First-principles data

Formula & Space group & observed & Theory & Remark & Maximum zone-center phonon frequency (no LO-TO splitting) [cm^-1] \\
\hline
SrHgPBr & Pmm2 & - & DFT (PBE) & without LO-TO splitting & 331 \\
HfTiC & R3m & - & MACE-MPA-0 (machine-learned potential) & without LO-TO splitting & 466 \\
alpha-germanium & - & highest zone-centre phonon = 300.7 cm⁻¹ (diamond, single crystal, 298 K, Raman scattering) & SevenNet-0 (machine-learned potential) & without LO-TO splitting & 200 \\
barium boride & Pm-3m & - & DFT (PBEsol) & without LO-TO splitting & 1137 \\